Simulation summary

According to rev-vdW-DF2, HCOOH adsorbed on the Ru(0001) surface precovered with 4.9 × 10^14 C2H5/cm² (1.02 nm² cell) (remark: this method missed its lab check on clean surfaces; the layer has a lower arrangement that the search missed; the search may have missed a lower arrangement of the layer) has an Ead (negative = bound) of -0.69 eV and a shift in adsorption energy vs. the clean surface (positive if weaker) of 0.15 eV.

At the RPBE//rev-vdW-DF2 level, NiCp(NO) adsorbed on Al/Ni-terminated NiAl(110) precovered with 4.3 C2H5 per nm² (0.94 nm² cell) (remark: the same calculation in rev-vdW-DF2 missed its lab check on clean surfaces; the layer rearranges into a higher form than its reference, and a lower one may exist) shows an Ead (negative = bound) of 1.03 eV and a shift in adsorption energy vs. the clean surface (positive if weaker) of 1.60 eV.

At the RPBE//rev-vdW-DF2 level, (CH3)2NNH2* on Rh(111) at an acac precoverage of 1.9 nm⁻² (1.57 nm² cell, acac: acetylacetonate) (remark: the same calculation in rev-vdW-DF2 missed its lab check on clean surfaces) shows an Ead (negative = bound) of -0.10 eV.

According to RPBE-D3//r²SCAN+rVV10, CO2 adsorbed on bare GaAs(110) (coverage 0.74 per nm², intact) (remark: the same calculation in r2SCAN+rVV10 missed its lab check) has an energy of adsorption, negative when adsorption is favorable of -0.21 eV.

According to RPBE//rev-vdW-DF2, Ti(CH3)2Cp2 adsorbed on Si-terminated C54-TiSi2(111) precovered with 7.7 CH3 per nm² (1.82 nm² cell) (remark: the same calculation in rev-vdW-DF2 missed its lab check on clean surfaces; the surface itself rearranges) has an Ead (negative = bound) of 0.48 eV and a shift in adsorption energy vs. the clean surface (positive if weaker) of 0.12 eV.

At the RPBE//rev-vdW-DF2 level, SiCl3F* on NiSi(010) (Ni/Si termination, cell with b < a < c) (remark: the same calculation in rev-vdW-DF2 missed its lab check) shows an Ead (negative = bound) of 0.26 eV and a reaction energy of formation from gaseous HF, SiH4, HCl and H2 of -2.95 eV.

According to optB88-vdW//rev-vdW-DF2, Cu(dmap)2 adsorbed on Al/Cu-terminated η2-CuAl(001) (axes b < c < a) (dmap: 1-dimethylamino-2-propoxide) (remark: the same calculation in rev-vdW-DF2 missed its lab check) has an Ead (negative = bound) of -5.29 eV and a ΔEf (vs. Cu(s), CH4(g), H2O(g), NH3(g), H2(g)) of 5.00 eV.

According to RPBE-D3//r²SCAN+rVV10, F2 adsorbed on monolayer WS2 (freestanding) (coverage 0.72 per nm², intact) (remark: not checked against measurements; at best metastable, as a reacted form is lower in r2SCAN+rVV10) has an energy of adsorption, negative when adsorption is favorable of -0.07 eV.

At the ωB97M-V//r²SCAN+rVV10 level, ClF3 on F-functionalized α-cristobalite SiO2(101) (4.9 F per nm²) (coverage 0.61 per nm², intact) (remark: not checked against measurements) shows an energy of adsorption, negative when adsorption is favorable of -0.31 eV.

According to r²SCAN+rVV10//rev-vdW-DF2, CH3CH2I adsorbed on Ir(111) precovered with 4.8 I per nm² (1.03 nm² cell) (remark: the same calculation in rev-vdW-DF2 missed its lab check on clean surfaces) has an Ead (negative = bound) of -0.76 eV and a shift in adsorption energy vs. the clean surface (positive if weaker) of 0.66 eV.

At the ωB97M-V//r²SCAN+rVV10 level, NH2 adsorbed on bare amorphous Al2O3 (coverage 0.90 per nm², intact) (remark: not checked against measurements; one small patch, and a learned potential made the glass) shows an energy of adsorption, negative when adsorption is favorable of -1.41 eV.

At the RPBE//rev-vdW-DF2 level, SiH2I2 adsorbed on Si-terminated tetragonal WSi2(112) precovered with 4.0 N(CH3)2 per nm² (1.24 nm² cell) (remark: the same calculation in rev-vdW-DF2 missed its lab check on clean surfaces) shows an Ead (negative = bound) of 0.25 eV and a shift in adsorption energy vs. the clean surface (positive if weaker) of 0.06 eV.

According to r²SCAN+rVV10//rev-vdW-DF2, HF adsorbed on Ru/Si-terminated CsCl-type RuSi(110) precovered with 12.3 F per nm² (0.97 nm² cell) (remark: the same calculation in rev-vdW-DF2 missed its lab check on clean surfaces; the surface itself rearranges; the layer rearranges into a lower form than its reference; the layer has a lower arrangement that the search missed; may include a further rebuilding of the surface) has an Ead (negative = bound) of -0.43 eV and a shift in adsorption energy vs. the clean surface (positive if weaker) of -0.23 eV.

According to RPBE//rev-vdW-DF2, CH3I on Al-terminated ZrAl3(110) with the ZrAl₃-type (D0₂₃) structure (remark: the same calculation in rev-vdW-DF2 missed its lab check) has an Ead (negative = bound) of -0.06 eV and a ΔE_form with CH4, HI and H2 gases as the energy reference of 0.68 eV.

According to vdW-DF2, an enolic acetylacetone molecule adsorbed on a clean ZrN(100) slab (coverage 0.73 per nm², intact) (remark: the same calculation in r2SCAN+rVV10 missed its lab check) has an energy of adsorption, negative when adsorption is favorable of -2.65 eV.

At the r²SCAN+rVV10//rev-vdW-DF2 level, Al(CH3CH(CH2)CH3)I2 adsorbed on Al/Cu-terminated θ-CuAl2(101) (remark: the same calculation in rev-vdW-DF2 missed its lab check; some starts fell apart, so it may be short-lived) shows an Ead (negative = bound) of -2.17 eV and an energy of formation from Al(s), CH4(g), HI(g) and H2(g) of -1.33 eV.